According to DFT-HSE06, wurtzite cadmium selenide in P63mc, no. 186 has a computed least direct gap of 1.58 eV. Experimentally, it has a band gap of 1.7 eV (bulk).
At the DFT-HSE06 level, silicon telluride (Si2Te3) in P-3, no. 147 shows a computed least direct gap of 2.74 eV, a computed band gap with spin-orbit coupling of 2.63 eV, a density of 3.56 g/cm³ and an energy above competing phases of -39 meV/atom. Experimentally, Si2Te3 (P-31c) has a band gap of 2.2 eV. Experimentally, Si2Te3 (hexagonal, P-31c) has a band gap of 1.89 eV and a density of 4.5 g/cm³.